Calculated properties

According to harmonic transition-state theory on rev-vdW-DF2, cyclo[C(CC)CHCH(O)CHCHCH]_ad + O_ad → cyclo[C(CC)CCH(O)CHCHCH]_ad + OH_ad on the (111) surface of Mo (remark: this method missed its lab check on barriers) has a log10 of the forward rate coefficient in s⁻¹ per surface site at 200 °C, for unit coverages of the reactants of -2.2, a log10 of the forward rate coefficient in s⁻¹ per surface site at 300 °C, for unit coverages of the reactants of 0.4, a log10 of the forward rate coefficient in s⁻¹ per surface site at 400 °C, for unit coverages of the reactants of 2.3 and a log10 of the reverse rate coefficient in s⁻¹ per surface site at 300 °C, for unit coverages of the reacting species of 2.8.
According to harmonic transition-state theory on optB88-vdW//rev-vdW-DF2, the reaction cyclo[C(C)CHCHCHCH]* + O* → cyclo[C(C)CCHCHCH]* + OH* on Ru(0001) (remark: the same calculation in rev-vdW-DF2 missed its lab check on barriers) has a log10 of the forward rate coefficient in s⁻¹ per surface site at 200 °C, for unit coverages of the reactants of -5.4, a log10 of the forward rate coefficient in s⁻¹ per surface site at 300 °C, for unit coverages of the reactants of -2.2, a log10 of the forward rate coefficient in s⁻¹ per surface site at 400 °C, for unit coverages of the reactants of 0.2 and a log10 of the reverse rate coefficient in s⁻¹ per surface site at 300 °C, for unit coverages of the reacting species of 6.1.